DFT results

At the ωB97M-V/SMD//B3LYP-D4 level, Si-H bond scission in Si(OSiH<sub>3</sub>)(SiH<sub>3</sub>)<sub>2</sub>-H by HF<sub>2</sub>⁻ with NH<sub>4</sub>⁺ in aqueous solution (model of silicon's native oxide) (3 further explicit waters, etchant at 1 mol/L, its parts already together, associative path) (remark: this method missed its lab check) shows a Gibbs energy of the reactant complex relative to the separated reactants (25 °C) of 29.5 kJ/mol, a Gibbs energy of the first transition state relative to the separated reactants (Si-F forms and 2 H transfers, 25 °C) of 45.3 kJ/mol, a Gibbs energy of the intermediate relative to the separated reactants (adduct, 25 °C) of 37.4 kJ/mol, a Gibbs energy of the second transition state relative to the separated reactants (Si-H breaks and H transfer, 25 °C) of 63.7 kJ/mol and a Gibbs energy of the product complex relative to the separated reactants (25 °C) of -74.1 kJ/mol. According to ωB97M-V/SMD//B3LYP-D4, the aqueous oxidation of the Si-Ge bond of Si(OH)-Ge at a corner of a ten-atom cage cut from silicon and capped with H, as on a (111) face, with Si elsewhere (a cluster model of SiGe) by H2O2 (3 further explicit waters, etchant at 1 mol/L, multistep oxidation) (remark: this method missed its lab check) has a Gibbs energy of the reactant complex relative to the separated reactants (25 °C) of 19.9 kJ/mol, a Gibbs energy of the first intermediate relative to the separated reactants (adduct, 25 °C) of 76.1 kJ/mol, a Gibbs energy of the second transition state relative to the separated reactants (H transfer, 25 °C) of 79.3 kJ/mol, a Gibbs energy of the second intermediate relative to the separated reactants (adduct, 25 °C) of 69.7 kJ/mol, a Gibbs energy of the third transition state relative to the separated reactants (Ge-O forms, Si-Ge breaks, O-O breaks and 3 H transfers, 25 °C) of 92.4 kJ/mol and a Gibbs energy of the product complex relative to the separated reactants (25 °C) of -414.7 kJ/mol. According to r2SCAN-D4/SMD//B3LYP-D4, the aqueous cleavage of the Si-N bond of Si(OSi(OH)3)(OH)2-NHSiH3 (a cluster model of nitride with silica on it) by H3PO4 with H3O⁺ (3 further explicit waters, etchant at 1 mol/L, its parts already together, associative path) (remark: this method missed its lab check) has a Gibbs energy of the reactant complex relative to the separated reactants (25 °C) of 8.7 kJ/mol, a Gibbs energy of the first transition state relative to the separated reactants (Si-O forms, 25 °C) of 19.2 kJ/mol, a Gibbs energy of the intermediate relative to the separated reactants (adduct, 25 °C) of -4.8 kJ/mol, a Gibbs energy of the second transition state relative to the separated reactants (Si-N breaks, 25 °C) of 8.8 kJ/mol and a Gibbs energy of the product complex relative to the separated reactants (25 °C) of -53.5 kJ/mol. According to ωB97M-V/C-PCM//B3LYP-D4, the aqueous reaction Si(OH)<sub>3</sub>-NHSiH<sub>3</sub> + HF<sub>2</sub>⁻ (Si–N scission, SiN_x cluster model) (1 further explicit water, etchant at 1 mol/L, associative path) (remark: this method missed its lab check; with so few waters the separated reactants lie too high, so the etchant seems too reactive) has a Gibbs energy of the reactant complex relative to the separated reactants (25 °C) of 5.2 kJ/mol, a Gibbs energy of the first transition state relative to the separated reactants (Si-F forms, 25 °C) of 37.8 kJ/mol, a Gibbs energy of the first intermediate relative to the separated reactants (adduct, 25 °C) of 21.3 kJ/mol, a Gibbs energy of the second transition state relative to the separated reactants (2 H transfers, 25 °C) of 68.4 kJ/mol, a Gibbs energy of the second intermediate relative to the separated reactants (adduct, 25 °C) of 12.4 kJ/mol and a Gibbs energy of the third transition state relative to the separated reactants (Si-N breaks, 25 °C) of 12.5 kJ/mol. At the PBE0-D3(BJ)/SMD//B3LYP-D4 level, the wet-etch step in which H<sub>3</sub>PO<sub>4</sub> in water breaks the Zn-Se bond of the ZnSe cluster model Zn(OH)(H<sub>2</sub>O)<sub>2</sub>-SeH (3 further explicit waters, etchant at 1 mol/L, a path on which the metal first binds the new group) (remark: this method missed its lab check; includes the metal's uptake of water; the metal may hold too few waters) shows a Gibbs energy of the reactant complex relative to the separated reactants (25 °C) of -49.4 kJ/mol, a Gibbs energy of the first transition state relative to the separated reactants (Zn-O forms, 25 °C) of -27.7 kJ/mol, a Gibbs energy of the intermediate relative to the separated reactants (with the bond whole and a new group other than water on the metal, 25 °C) of -64.7 kJ/mol, a Gibbs energy of the second transition state relative to the separated reactants (Zn-Se breaks, 25 °C) of -6.9 kJ/mol and a Gibbs energy of the product complex relative to the separated reactants (25 °C) of -18.3 kJ/mol. According to ωB97M-V/C-PCM//B3LYP-D4, the aqueous cleavage of the Hf-N bond of Hf(OH)3-NH2 (a cluster model of the oxidised surface of a nitride of Hf) by acid hydrolysis with H3O⁺ (3 further explicit waters, etchant at 1 mol/L, hydrolysis) (remark: this method missed its lab check; includes the metal's uptake of water; the metal may hold too few waters) has a Gibbs energy of the reactant complex relative to the separated reactants (25 °C) of -158.1 kJ/mol, a Gibbs energy of the transition state relative to the separated reactants (Hf-N breaks, 25 °C) of -108.8 kJ/mol and a Gibbs energy of the product complex relative to the separated reactants (25 °C) of -175.4 kJ/mol. According to LC-ωPBE-D3(BJ)/SMD//B3LYP-D4, the aqueous cleavage of the Si-O bond of Si((CH2)3NH2)(OH)2-OSiH3 (a cluster model of a low-k film or a silane's monolayer) by acid hydrolysis with H3O⁺ (3 further explicit waters, etchant at 1 mol/L, associative path) (remark: this method missed its lab check) has a Gibbs energy of the reactant complex relative to the separated reactants (25 °C) of -28.5 kJ/mol, a Gibbs energy of the first intermediate relative to the separated reactants (adduct, 25 °C) of 22.6 kJ/mol, a Gibbs energy of the second intermediate relative to the separated reactants (adduct, 25 °C) of 61.2 kJ/mol and a Gibbs energy of the product complex relative to the separated reactants (25 °C) of -10.6 kJ/mol. According to ωB97M-V/SMD//B3LYP-D4, the reaction of the F⁻ anion with Si(OH)<sub>3</sub>–Ge(GeH<sub>3</sub>)<sub>3</sub> (model compound for SiGe) that cleaves the Si–Ge linkage in water (3 further explicit waters, etchant at 1 mol/L, associative path) (remark: this method missed its lab check) has a Gibbs energy of the reactant complex relative to the separated reactants (25 °C) of 15.8 kJ/mol, a Gibbs energy of the first transition state relative to the separated reactants (Si-F forms, 25 °C) of 38.0 kJ/mol, a Gibbs energy of the first intermediate relative to the separated reactants (adduct, 25 °C) of 19.4 kJ/mol, a Gibbs energy of the second transition state relative to the separated reactants (Si-Ge breaks, 25 °C) of 20.6 kJ/mol, a Gibbs energy of the second intermediate relative to the separated reactants (with the bond broken and a new group on the center, 25 °C) of -20.3 kJ/mol and a Gibbs energy of the third transition state relative to the separated reactants (H transfer, 25 °C) of 11.0 kJ/mol. At the ωB97M-V/C-PCM//B3LYP-D4 level, the Si-O bond-breaking step in wet etching of low-k SiCOH (modeled by the Si(CH<sub>3</sub>)(OH)<sub>2</sub>-OSiH<sub>3</sub> cluster) by aqueous OH⁻ (1 further explicit water, etchant at 1 mol/L, associative path) (remark: this method missed its lab check; with so few waters the separated reactants lie too high, so the etchant seems too reactive) shows a Gibbs energy of the reactant complex relative to the separated reactants (25 °C) of -35.0 kJ/mol, a Gibbs energy of the first transition state relative to the separated reactants (Si-O forms and H transfer, 25 °C) of 11.8 kJ/mol, a Gibbs energy of the intermediate relative to the separated reactants (adduct, 25 °C) of -13.5 kJ/mol, a Gibbs energy of the second transition state relative to the separated reactants (Si-O breaks, 25 °C) of -7.4 kJ/mol and a Gibbs energy of the product complex relative to the separated reactants (25 °C) of -42.2 kJ/mol. At the PBE0-D3(BJ)/SMD//B3LYP-D4 level, splitting of Si(OSiH<sub>3</sub>)<sub>2</sub>(CH<sub>3</sub>)–OSiH<sub>3</sub> (a cluster mimicking low-k organosilica) at the Si–O bond by H<sub>3</sub>PO<sub>4</sub> and H<sub>3</sub>O⁺ acting together in water (3 further explicit waters, etchant at 1 mol/L, its parts already together, direct path with no adduct) (remark: this method missed its lab check) shows a Gibbs energy of the reactant complex relative to the separated reactants (25 °C) of 29.4 kJ/mol, a Gibbs energy of the transition state relative to the separated reactants (Si-O forms, Si-O breaks and 2 H transfers, 25 °C) of 80.0 kJ/mol and a Gibbs energy of the product complex relative to the separated reactants (25 °C) of 30.3 kJ/mol. According to LC-ωPBE-D3(BJ)/SMD//B3LYP-D4, HF<sub>2</sub>⁻ attack on a Hf(OH)<sub>3</sub>-OHf(OH)<sub>3</sub> cluster representing HfO<sub>2</sub> with Hf–O bond rupture in aqueous medium (4 further explicit waters, etchant at 1 mol/L, a path on which the metal first binds the new group) (remark: this method missed its lab check; includes the metal's uptake of water; the metal may hold too few waters; forms with a further bridge, which can be much lower, were left out) has a Gibbs energy of the reactant complex relative to the separated reactants (25 °C) of -118.8 kJ/mol, a Gibbs energy of the first transition state relative to the separated reactants (Hf-F forms, 25 °C) of -76.1 kJ/mol, a Gibbs energy of the first intermediate relative to the separated reactants (with the bond whole and a new group other than water on the metal, 25 °C) of -150.1 kJ/mol, a Gibbs energy of the second transition state relative to the separated reactants (Hf-F forms, 25 °C) of -110.0 kJ/mol, a Gibbs energy of the second intermediate relative to the separated reactants (with the bond whole and a new group other than water on the metal, 25 °C) of -181.8 kJ/mol and a Gibbs energy of the third transition state relative to the separated reactants (Hf-O breaks, 25 °C) of -123.6 kJ/mol. At the LC-ωPBE-D3(BJ)/SMD//B3LYP-D4 level, the acid hydrolysis of the Si-O bond in SiH<sub>3</sub>-OH by aqueous H<sub>3</sub>O⁺ (3 further explicit waters, etchant at 1 mol/L, associative path) (remark: this method missed its lab check; probably too high, as the hydronium must stay beside the bond) shows a Gibbs energy of the reactant complex relative to the separated reactants (25 °C) of 29.1 kJ/mol, a Gibbs energy of the intermediate relative to the separated reactants (adduct, 25 °C) of 49.0 kJ/mol and a Gibbs energy of the product complex relative to the separated reactants (25 °C) of 29.6 kJ/mol.